DFT results

crystal	symmetry	system	method	surface formation energy [J/m²]
HgGeS	Pmmn	(012)-oriented surface, top layer Ge, then Hg	r2SCAN+rVV10	0.30
Zr5Ge3	P63/mcm	(10-11)-oriented surface, top layer half a layer of Zr, then Ge	r²SCAN	1.97
hexagonal Ni3N	-	(0001)-oriented surface, top layer half a layer of N, then 3 Ni	r²SCAN	2.01
ScMgNi	Cmcm	(001)-oriented surface, top layer half a layer of ScMgNi, then ScMgNi	r²SCAN	1.44
La5Si3N9	Cmce	(110)-oriented surface, top layer half a layer of La4N4, then La	r²SCAN	1.49
full-Heusler Ni2HfSn	Fm-3m	(110) surface, ending in Ni2HfSn over Ni2HfSn	r²SCAN	1.61
BaSbSe2F	P-1	(011) surface, ending in Ba over Se	r2SCAN+rVV10	0.38
ZrTi3Cu2	P4mm	(100) surface, ending in half a plane of Ti2Cu over ZrTiCu	r²SCAN	2.20